First-principles data

[HSE12s] intermetallic Ba₂PtZn₃Ga₄ [#115], silver atom occupying a platinum lattice site (Ag(Pt)), 1 out of 4: density of electronic states g(E) within roughly 0.4 eV on either side of the Fermi level = 0.441 states/eV per atom